Simulation summary

formula	symmetry	case	functional	remark	result
K3As5O9	P31m	-	DFT (r2SCAN)	-	formation energy -1.5 eV/atom
high quartz (SiO₂)	-	-	WC	doubtful	hole mass (harmonic mean over directions) 2.540 m_e
monoclinic NaFeO₂	C2/m, No. 12	-	DFT-PBE	-	shortest distance from O to its first shell of neighbours 2.043 Å; longest distance from O to its first shell of neighbours 2.108 Å
trigonal AuAlTe₂	P3m1, No. 156	-3.6% biaxial strain in the (0001) plane, other dimensions held	DFT-PBEsol	-	density of states within about 0.2 eV of the Fermi level 0.289 states/eV per atom; mean Fermi velocity 3.700 10⁵ m/s; energy relative to the unstrained cell 27.67 meV/atom; mean in-plane stress, positive in tension -4.411 GPa
tetragonal Li₂InCl₅	I4/m, No. 87	-	DFT (LDA)	-	formation energy -1.6 eV/atom
orthorhombic Fe₄Co₃Ni	Cmmm, No. 65	-0.75% uniaxial strain along [010]	DFT (r2SCAN)	-	magnetic moment 2.3 μB/atom
trigonal Zr₂MoN₃	P-3m1, No. 164	-	PET-MAD-S 1.6 (machine-learned potential)	-	lowest optical phonon at the zone centre (negative if imaginary) 126.1 cm⁻¹
trigonal Si₃C₂Ge	P3m1, No. 156	at 5 GPa	GFN1-xTB (tight binding)	-	volume 14 Å³/atom